Computed values

HSE06 run on interstitial H near the interface of amorphous SiO2 on amorphous InGaZnO4, 0.3 Å into the amorphous SiO2 from interface 2, bonded to 1 O at charge +1, bonded to 1 In + 1 Zn at charge -1 (remark: one site in one model; the H stays a proton, with its electrons on the stack's own atoms; a charge may be bound only by the small cell; this method missed its lab check) finished: isotropic part of the 115In hyperfine tensor at the atom with the largest spin, charge state 0 = 6863.7 MHz